{"formula": "monoclinic ordered Sr0.5Ca0.5Ru2Ga5", "sg": "C2/m", "xc": "HISS", "density of states within about 0.4 eV of the Fermi level [states/eV per atom]": 0.368}
{"formula": "monoclinic Hf4NbC2N3", "sg": "Cm", "case": "neutral Hf monovacancy (site 4 of 4), 30-atom cell, chemical potentials of the pure elements", "xc": "HSE", "remark": "doubtful: it includes the strain energy of another functional's geometry", "defect formation energy [eV]": 3.9}
{"formula": "tetragonal NaBeP(100) surface", "sg": "P4/nmm", "case": "11.2 Å thick film", "xc": "r²SCAN", "surface energy [J/m²]": 0.6}
{"formula": "orthorhombic LaLuRh5B4", "sg": "Fmm2", "xc": "LAK", "density of states within about 0.4 eV of the Fermi level [states/eV per atom]": 0.299}
{"formula": "orthorhombic Sr2OTe", "sg": "Cmcm", "case": "Sb-for-Te substitution, 1/8 substitution", "xc": "r²SCAN", "substitution energy [eV]": 2.2}
{"formula": "In7AlAs8", "sg": "R3m", "case": "neutral In vacancy (site 5 of 7), 48-atom cell", "xc": "HSE", "theoretical gap between filled and empty levels [eV]": 0.000}
{"formula": "trigonal In2Al4N3P3", "sg": "P3m1", "case": "Fe-for-Al substitution (site 4 of 4), 1/12 substitution", "xc": "mBEEF", "remark": "doubtful: it includes the strain energy of another functional's geometry", "substitution energy [eV]": 2.0}
{"formula": "AlB2-type HfB2", "sg": "P6/mmm", "case": "(10-11) surface, 14.9 Å film", "xc": "r²SCAN", "surface energy [J/m²]": 3.1}